DFT results

an isolated pair of neutral Cl and Cd atoms, lowest electronic state found, relative to the separate atoms by scalar-relativistic ωB97M-V (remark: not checked against measurements) -> two-body interaction energy at 0.25 Å separation 8636.2 eV, two-body interaction energy at 0.3 Å separation 5763.1 eV, two-body interaction energy at 0.35 Å separation 3964.5 eV, two-body interaction energy at 0.4 Å separation 2771.4 eV, two-body interaction energy at 0.5 Å separation 1480.7 eV, two-body interaction energy at 0.6 Å separation 867.6 eV
reaction Mo((CH3)3CN)2Cl2(g) + CH3CH(CH3)OH(g) → Mo(s) + 2 CH3C(CH2)CH3(g) + CH3C(CH3)O(g) + H2(g) + N2(g) + 2 HCl(g) by ωB97M-V with measured sublimation enthalpies (remark: this method missed its lab check) -> reaction enthalpy at 298 K 1.41 eV
anatase TiO₂ supercell of 12 formula units with 2 Ti replaced by Gd and 1 O vacancy, lowest-energy config. found, stress = 0, SG P1, ideal anatase axes, a ≤ b, single domain, const. strain, T = 0 K by PBEsol (remark: the same calculation in r2SCAN+rVV10 missed its lab check; the anatase cell is partly reconstructed; the cell is polar, so this may be a frozen ferroelectric's response) -> orientationally averaged static dielectric constant 30.4, static ε_r (E ∥ a) 26.5, total (electronic + ionic) dielectric constant along b 33.9, c-axis static dielectric constant 30.9
amorphous InGaZnO4 with 6.9 OH per nm², reaction [C4H9S]* + Ru(tmm)(CO)3 → [C4H9S]Ru(tmm)(CO)2* + CO (Ru(tmm)(CO)3 = tricarbonyl(trimethylenemethane)ruthenium) at a full inhibitor layer of butanethiol (bound by BuSH + OH* → C4H9S* + H2O; 5.2 per nm²), less one molecule per cell,, 1.16 nm² cell by r2SCAN+rVV10 (remark: not checked against measurements; one patch of a glass that a learned potential made; the slab has a lower form) -> ΔE_r for forming the adsorbed products from the non-interacting reactants 1.32 eV
O-terminated TiN(111) with 1 ML O on the sites of the next N layer and H on 1/3 of the O atoms, reaction O-H* + Ru(chd)(CO)3 → O-Ru(CO)3(chd·H)* (Ru(chd)(CO)3 = tricarbonyl(1,3-cyclohexadiene)ruthenium), 0.93 nm² supercell, gas pressure 10 Pa by transition-state theory on r2SCAN+rVV10 (remark: this method missed its lab check on sticking probabilities; with estimated vibrations) -> log10(A / s⁻¹) for the reaction from the adsorbed state at 250 °C 14.6, log10(k/s⁻¹) from the adsorbed state at 250 °C -6.8
hexagonal lanthana, nitrogen on the oxygen site adjacent to nitrogen on the oxygen site, lowest-energy configuration for each charge state by HSE06 (remark: the supercell may bias an open shell's anisotropy; not checked against measurements) -> lowest principal value of the force dipole tensor at defect charge q = +3, Fermi level at the top of the valence band (positive when it dilates the crystal) 6.3 eV, intermediate principal value of the elastic dipole tensor (positive = expansive) for charge state +3, Fermi level at the VBM 7.3 eV, maximum principal elastic dipole, charge +3, E_F − E_VBM = 0 (positive for expansion) 16.3 eV
silicon-I, interstitial yttrium atom, total magnetic moment 2 μB for q = +1 and 3 μB for q = 0 by r2SCAN (remark: the spin is unsure; such values missed their lab check) -> FWHM at 0 K of the luminescence from electron capture by a centre of charge +1 0.07 eV, full width at half maximum of the emission band at 0 K for hole capture at charge 0 0.09 eV
vacancy-compensated Pb-doped Pca2₁ Hf₀.₅Zr₀.₅O₂, Pb on 3.12% of cation sites and vacancies on 1.56% of O sites, zero stress, one Zr₁₆Hf₁₅PbO₆₃ special quasirandom structure (SQS) by r2SCAN+rVV10 -> mean Bader net atomic charge on lead 1.36 e, mean Bader net atomic charge on hafnium 2.73 e, mean Bader net atomic charge on zirconium 2.69 e, mean Bader net atomic charge on oxygen -1.35 e
the reaction SiBr2I* → SiBr2* + I* on Si-terminated ZrSi2(021) (axes c < a < b) by harmonic transition-state theory on RPBE//rev-vdW-DF2 -> log₁₀ of the forward rate constant k_f (s⁻¹) at 200 °C 12.0, log₁₀ of the forward rate constant k_f (s⁻¹) at 300 °C 12.1, log₁₀ of the forward rate constant k_f (s⁻¹) at 400 °C 12.1, log₁₀(k_−1/s⁻¹), reverse step, per site with θ = 1 for each reacting adsorbate, T = 300 °C 3.2
gaseous SnH2(OH), name: dihydrido(hydroxo)tin by ωB97M-V//ωB97X-D3(BJ) -> contribution of tin 5p atomic orbitals to the molecular orbital holding the excess electron in the relaxed anion 59 %, contribution of tin 5s atomic orbitals to the molecular orbital holding the excess electron in the relaxed anion 22 %, contribution of hydrogen 1s atomic orbitals to the molecular orbital holding the excess electron in the relaxed anion 16 %, RMS orbital radius of the additional electron in the relaxed negative ion 1.9 angstrom
zinc-blende GaAs [F-43m], vacancy of Ga, charge -1, spin 1, about C3v symmetry, nucleus: As with 3 Ga at 2.43 Å, 3.63 Å from the atom with the most spin by HSE06 (remark: probably depends on the cell's size) -> net spin within the atom's Voronoi cell 0.019 electrons, s-orbital spin population in the atom's PAW sphere -0.001 electrons, p-projected spin magnetization within the atom's PAW sphere 0.009 electrons, d contribution to the site's PAW-sphere spin magnetisation 0.002 electrons
CCH₂CH₂C* → CCH₂CHC* + H* on Ir(111) by harmonic transition-state theory on optB88-vdW//rev-vdW-DF2 (remark: the same calculation in rev-vdW-DF2 missed its lab check on barriers) -> log₁₀ of the forward rate constant k_f (s⁻¹) at 200 °C 2.8, log₁₀ of the forward rate constant k_f (s⁻¹) at 300 °C 4.6, log₁₀ of the forward rate constant k_f (s⁻¹) at 400 °C 5.9, log₁₀(k_−1/s⁻¹), reverse step, per site with θ = 1 for each reacting adsorbate, T = 300 °C 6.7
ferroelectric o-phase (Pca21) HfO₂ (001) layer between two grounded O-terminated IrO₂ (100) contacts, 8 cation planes thick, rutile IrO2 strained to fit the film, abrupt single-domain model, polarization counted from cubic fluorite by RPBE on r2SCAN+rVV10 geometries (remark: the same calculation in HSE06 missed its lab check; the electrode is strained by up to 5.1%; the film became distorted at an interface) -> n-type SBH (polarization away from the interface) 3.60 eV, electron Schottky barrier height with polarization pointing toward the interface 1.82 eV, hole Schottky barrier height with polarization pointing away from the interface 0.93 eV, hole SBH at the interface on the head side of the polarization vector 2.72 eV
P42/nmc tetragonal Hf₀.₅Zr₀.₅O₂, Mn on 6.25% of cation sites, compensating O vacancies on 3.12% of O sites, zero stress, one Hf₁₅Zr₁₅Mn₂O₆₂ special quasirandom structure (SQS) by r2SCAN (remark: not checked against measurements) -> shortest axis of the pseudocubic unit cell 5.083 angstrom, intermediate edge length of the pseudocubic cell 5.085 angstrom, length of the longest pseudocubic cell edge 5.178 angstrom
the gas-phase dissociative ionization e⁻ + Co(C2Me2)(CO)(NO) → Co(CO)(NO) + MeC≡CMe⁺ + 2 e⁻, C2Me2: 2-butyne by PBE0-D3(BJ)//ωB97X-D3(BJ) (remark: not checked against measurements) -> 0 K thermochemical threshold energy 10.83 eV
gaseous GeH3Br, name: bromogermane by ωB97M-V//ωB97X-D3(BJ) -> vertical IP 10.47 eV
C₂ReY₂ [Pnma], structure optimized with r2SCAN, axes chosen so that c > a > b by r2SCAN + Boltzmann transport with a constant relaxation time (remark: this method missed its lab check on Hall coefficients for a constant mean free path; the mean Hall coefficient's sign depends on the scattering that is assumed) -> ordinary Hall coefficient R_0 at 295 K in a weak field parallel to a (negative for electron-like carriers) -9.02 ×10⁻¹⁰ m³/C, weak-field ordinary Hall coefficient at 295 K with the magnetic field along the b axis 11.3 ×10⁻¹⁰ m³/C, ordinary weak-field Hall coefficient at 295 K with the field along the c axis (negative for electron-like carriers) -9.57 ×10⁻¹⁰ m³/C, orientationally averaged weak-field ordinary Hall coefficient at 295 K -2.43 ×10⁻¹⁰ m³/C
wurtzite GaN doped with Be on 6.25% of cation sites and charge-compensated by vacancies on 2.08% of the N sites, zero stress, one Ga₄₅Be₃N₄₇ special quasirandom structure (SQS) by r2SCAN (remark: the same calculation in HSE06 missed its lab check) -> theoretical electronic band gap (counting any defect levels) 1.42 eV
BPd₂ [Pnnm] by rev-vdW-DF2 -> highest phonon wavenumber, LO-TO splitting not included 646 cm^-1, zero-point vibrational energy 0.048 eV/atom, lattice vibrational entropy at T = 298 K per mol of formula units 85.9 J/(mol K)
hydrogenated amorphous silicon carbide (SiC:H) with 42% H (modelled as Si40C44H60), reaction Si-Si + HF → Si-F + H-Si of one molecule with one Si-Si bond, at one 2.4 Å bond picked for a low transition state, with the attacked Si bonded to 3 C and 1 Si, and the leaving Si to 3 C and 1 Si at angles of 96°, 101° and 118° to the bond by r2SCAN on r2SCAN+rVV10 geometries (remark: not checked against measurements; the glass is a bond-switching model) -> energy of the pre-reaction complex relative to the gas-phase molecule and the bare glass -0.28 eV
α-cristobalite SiO₂(101) terminated by 4.9 non-geminal single silanol groups per nm², reaction O-SiHCl2* + H2O + H2O → O-SiHCl(OH)* + HCl + H2O (co-reactant's ligand exchange; following O-H* + SiHCl3 → O-SiHCl2* + HCl; the grafted Si is bonded to one O of the surface), A = 1.63 nm² per surface cell by ωB97M-V//r2SCAN+rVV10 with a CCSD(T) cluster correction (remark: r2SCAN+rVV10 missed its lab check on barriers; a higher saddle may lie on the way) -> E_a (relative to the adsorbed state) 0.73 eV, E_TS relative to separated reactants -0.45 eV, backward barrier from the adsorbed products 0.65 eV, overall activation energy, largest rise from any state to a later one, with desorption included 0.81 eV
reaction Hf(NH3)CpCl2* → Hf(NH3)CpCl* + Cl* on Hf/N-terminated HfN(100) by rev-vdW-DF2 (remark: the program warned about an electronic state) -> transition-state Hf–Cl bond length for the bond being broken 3.22 angstrom, ν‡ (magnitude of the imaginary frequency, fixed slab) 87 cm^-1, net Bader charge of the adsorbate at the transition state -0.90 e, change in forward activation energy on including zero-point energy -0.08 eV
electron-attachment-induced fragmentation of vapor-phase CH₃CF₂ into CH₃CF⁻ and neutral F, parent molecule: 1,1-difluoroethyl radical by B2GP-PLYP-D3(BJ)//ωB97X-D3(BJ) (remark: not checked against measurements) -> 0 K thermochemical threshold energy 4.41 eV
Cu vacancy on Al-terminated C2/m CuAl(110), ideal truncation of the bulk, most favorable termination, lattice angle β = 125° by PBEsol + transition-state theory with r2SCAN vibrations (remark: the same calculation in r2SCAN missed its lab check on pure metals' adatoms; its lowest form is Al vacancy plus Al on Cu's site; a lower path may exist; a lower form of the defect may exist; may depend on the cell's size; this ideal face wouldn't be stable in equilibrium; the path runs obliquely to this direction) -> log10 of the single-defect diffusivity transverse to [11̄0] in cm² s⁻¹ at 300 °C -11.7